With r2SCAN, we obtain for YPdCu2Ga4 (R-3m, #166) a mean Bader charge on yttrium atoms of 1.67 e, a mean Bader charge on palladium atoms of -0.68 e, a mean Bader charge on copper atoms of -0.29 e and a mean Bader charge on gallium atoms of -0.10 e.
Calculations on LaYC (P3m1, #156) with r2SCAN+rVV10 yield a mean Bader charge on lanthanum atoms of 1.00 e, a mean Bader charge on yttrium atoms of 1.26 e and a mean Bader charge on carbon atoms of -2.26 e.
With r2SCAN, we obtain for Ca2Cu4Sn3Ge (P-4m2) a mean Bader charge on calcium atoms of 1.42 e, a mean Bader charge on copper atoms of -0.39 e, a mean Bader charge on tin atoms of -0.29 e and a mean Bader charge on germanium atoms of -0.41 e.
With r2SCAN, we obtain for LaHfZrN3 (P2_1/m, #11) a mean Bader charge on lanthanum atoms of 1.59 e, a mean Bader charge on hafnium atoms of 1.96 e, a mean Bader charge on zirconium atoms of 2.00 e and a mean Bader charge on nitrogen atoms of -1.85 e.
Calculations on Ir(SH)Se (P3m1, #156) with r2SCAN+rVV10 yield a mean Bader charge on iridium atoms of 0.42 e, a mean Bader charge on hydrogen atoms of 0.03 e, a mean Bader charge on selenium atoms of -0.28 e and a mean Bader charge on sulfur atoms of -0.18 e.
Calculations on Sr2PdPt4Ge3 (P-4m2) with r2SCAN yield a mean Bader charge on strontium atoms of 1.44 e, a mean Bader charge on palladium atoms of -0.24 e, a mean Bader charge on platinum atoms of -0.92 e and a mean Bader charge on germanium atoms of 0.35 e.
With r2SCAN+rVV10, we obtain for C13H16AuCl3N2 (P-1) a mean Bader charge on nitrogen atoms of -1.34 e, a mean Bader charge on hydrogen atoms of 0.07 e, a mean Bader charge on gold atoms of 0.22 e, a mean Bader charge on carbon atoms of 0.18 e and a mean Bader charge on chlorine atoms of -0.36 e.
With r2SCAN, we obtain for HfNbAl4 (F-43m, #216) a mean Bader charge on hafnium atoms of 1.06 e, a mean Bader charge on niobium atoms of 0.16 e and a mean Bader charge on aluminum atoms of -0.30 e.
With r2SCAN, we obtain for YMg4Pt5 (P4/mmm, #123) a mean Bader charge on yttrium atoms of 1.73 e, a mean Bader charge on magnesium atoms of 1.62 e and a mean Bader charge on platinum atoms of -1.65 e.
Calculations on C14H10O6S (P2_1/m, #11) with r2SCAN+rVV10 yield a mean Bader charge on carbon atoms of 0.20 e, a mean Bader charge on hydrogen atoms of 0.22 e, a mean Bader charge on oxygen atoms of -1.28 e and a mean Bader charge on sulfur atoms of 2.66 e.
With r2SCAN+rVV10, we obtain for Mg5Te4S (I-4m2, #119) a mean Bader charge on magnesium atoms of 1.62 e, a mean Bader charge on tellurium atoms of -1.60 e and a mean Bader charge on sulfur atoms of -1.70 e.
With r2SCAN, we obtain for Eu3AuO6 (P-1, #2) a mean Bader charge on europium atoms of 2.07 e, a mean Bader charge on gold atoms of 1.11 e and a mean Bader charge on oxygen atoms of -1.22 e.